Simulation summary

An O atom (bonded to H and C, and to Al of the surface; donating an H bond to O) of intact adsorbed acetylacetone (enol) on pristine RuAl (110) facet (adsorbate coverage of 1.00 per nm²) was studied in PBEsol ΔSCF on r2SCAN+rVV10 geometries (remark: not checked against measurements), where its core-level O 1s binding-energy shift (relative to O bonded to H and C in gaseous Hacac, after adding the adsorbate-free surface's work function) equals -1.32 eV.
The complex formed by substitutional aluminum on the zinc site and substitutional lithium on the zinc site in InGaZnO4 [P2/m] (Ga and Zn ordered in rows, charge 0, atom: O with 2 Ga at 1.87 to 2.03 Å, 1 Li at 1.96 Å and 1 Zn at 1.96 Å, 2.0 Å from the defect) was studied in HSE06 ΔSCF on r2SCAN geometries (remark: such values missed their lab check), where its O 1s binding energy shift with respect to the corresponding site in the pristine bulk equals -0.37 eV and its O 1s BE shift referenced to the mean over O sites in the pristine host equals -0.31 eV.
Within HSE06 ΔSCF on r2SCAN+rVV10 geometries, an O atom (in C6H21HfN3O4Ta; bonded to Ta and Hf) of the adsorbed product of the step Ta-O-H* + Hf(NMe2)4 → Ta-O-Hf(NMe2)3* + HNMe2 (earlier: TaCl5 binds at O-H and loses Cl as HCl, then H2O replaces the grafted group's Cl with OH, releasing HCl (four times)) on α-cristobalite SiO2(101) surface with 4.9 single silanol groups per nm² (adsorbate coverage of 0.61 per nm²) (remark: not checked against measurements; the product may have lower forms) is found to have an O 1s BE shift from O with 2 bonded H neighbors in H2O vapor of -3.55 eV.
Within HSE06 ΔSCF on r2SCAN+rVV10 geometries, an O atom (bonded to H and C; donating an H bond to F) of intact adsorbed HCOOH on amorphous Al2O3 with 7.2 F per nm² (coverage 0.90 per nm²) (remark: not checked against measurements; one small patch, and a learned potential made the glass; the surface is metastable, as it has a lower form; less sure, as electrons probably drifted into a level that the hole pulls down) is found to have an O 1s core-electron binding energy shift (ΔCEBE) relative to the O with bonded neighbours H and C in HCOOH vapour of 0.70 eV.
Within HSE06 ΔSCF on r2SCAN geometries, an O atom (neighbours Zn at 1.88 Å (which has 4 O), Zn at 2.14 Å (4 O), In at 2.16 Å (6 O), In at 2.23 Å (5 O); 2.4 Å from the defect) at interstitial H (charge -1; as H on metal; nearest metals Zn at 1.8 Å, In at 1.9 Å, In at 2.8 Å, Zn at 3.1 Å and Ga at 3.3 Å) in amorphous In-Ga-Zn oxide (In:Ga:Zn = 3:1:2) (remark: not checked against measurements; a learned potential made the glass; usually not the lowest form at this charge; without the cell's charged background, about 0.2 eV higher per unit of positive charge) is found to have an O 1s core-level binding energy shift relative to the O average in the defect-free film of -0.30 eV.
An O atom (bonded to 2 Zr at 2.01 to 2.20 Å and 1 Hf at 2.11 Å; 3.0 Å from the defect's centre; 1.8 Å into the orthorhombic Hf0.5Zr0.5O2 from the interface) at an O vacancy (charge -1; spin moment 1 μB; 0.3 Å into the orthorhombic Hf0.5Zr0.5O2 from the interface) in a stack of orthorhombic Hf0.5Zr0.5O2(100) on amorphous SiO2 was studied in HSE06 ΔSCF (remark: atoms' shifts narrowly missed their lab check; one small model of the interface; the alloy is an ordered stand-in; the mean of any spin-split line), where its core-level O 1s binding-energy shift (relative to the mean line inside the orthorhombic Hf0.5Zr0.5O2 without the defect) equals -0.32 eV.
P on Ga's site in beta-Ga2O3 [C2/m] (charge +2, on the Ga site with 4 O at 1.84 to 1.87 Å, atom: O with 1 P at 1.55 Å and 1 Ga at 2.14 Å, 1.6 Å from the defect) was studied in HSE06 ΔSCF on r2SCAN geometries (remark: such values missed their lab check), where its O 1s binding energy shift with respect to the corresponding site in the pristine bulk equals 1.77 eV and its O 1s BE shift referenced to the mean over O sites in the pristine host equals 1.87 eV.
An O atom (neighbours Ga at 1.86 Å (which has 4 O), Ga at 1.91 Å (4 O), In at 2.16 Å (5 O)) in In-Ga-O in the amorphous phase (In:Ga at. ratio 1:2) (defect-free quenched configuration #1) was studied in r2SCAN ΔSCF (remark: not checked against measurements; a learned potential made the glass), where its O 1s core-level binding energy shift relative to the O average in the defect-free film equals 0.47 eV.
An O atom (bonded to 2 Zn at 1.92 to 2.04 Å and 1 In at 2.04 Å; 6.6 Å into the amorphous InGaZn4O7 from the interface) in a stack of amorphous Al2O3/amorphous InGaZn4O7 heterostructure was studied in PBEsol ΔSCF on HSE06 geometries (remark: atoms' shifts narrowly missed their lab check; one small model of the interface), where its O 1s chemical shift from the average binding energy in the bulk-like region of the amorphous InGaZn4O7 equals -0.33 eV, its initial-state O 1s core-level shift with respect to the average line position inside the a-InGaZn4O7 equals -0.33 eV and its final-state part of the O 1s CLS (vs. a-InGaZn4O7 interior mean) equals 0.00 eV.
Within PBEsol ΔSCF on r2SCAN geometries, an O atom (bonded to 1 W at 1.85 Å and 1 Hf at 1.96 Å with an angle of 126°; 1.5 Å into the orthorhombic Hf0.5Zr0.5O2 from the electrode's outer plane that the polarization points away from) in a stack of W(001)/o-Hf0.5Zr0.5O2/W(001) capacitor with an excess of 6.0 O/nm² (remark: atoms' shifts narrowly missed their lab check; one small model of the interface; the stack has a lower, rebuilt form; the shift's zero is unsure by a few tenths of an eV) is found to have an O 1s core-level shift (CLS) from the BE averaged over sites in orthorhombic Hf0.5Zr0.5O2 between 3 and 5.5 Å from the metal of -0.53 eV, an initial-state part of the O 1s shift (relative to the mean line 3 to 5.5 Å from the metal in the orthorhombic Hf0.5Zr0.5O2) of 0.03 eV and a final-state (screening) part of the O 1s shift (relative to the mean line 3 to 5.5 Å from the metal in the orthorhombic Hf0.5Zr0.5O2) of -0.56 eV.
An O atom (bonded to 4 Hf at 2.12 to 2.29 Å; 4.1 Å into the amorphous HfO2 from the electrode's outer plane) in a stack of TaN(001)/a-HfO2/TaN(001) stack was studied in PBEsol ΔSCF on r2SCAN geometries (remark: atoms' shifts narrowly missed their lab check; one small model of the interface; the shift's zero is unsure by a few tenths of an eV), where its O 1s binding energy shift relative to the average in amorphous HfO2 at 3 to 5.5 Å from the metal equals 0.28 eV, its O 1s binding energy shift due to initial-state effects, relative to the mean over O atoms in the amorphous HfO2 lying 3 to 5.5 Å from the metal equals 0.32 eV and its ΔBE(O 1s) from final-state screening (vs. a-HfO2 average at 3–5.5 Å from the metal) equals -0.04 eV.
The complex formed by a hafnium vacancy defect and an oxygen vacancy defect in baddeleyite-type HfO2 (charge -2, on the O site with 3 Hf at 2.04 to 2.14 Å, atom: O with 2 Hf at 1.93 to 2.00 Å, 2.1 Å from the defect) was studied in HSE06 ΔSCF on r2SCAN geometries (remark: such values missed their lab check), where its O 1s binding energy shift with respect to the corresponding site in the pristine bulk equals -1.52 eV and its O 1s BE shift referenced to the mean over O sites in the pristine host equals -1.78 eV.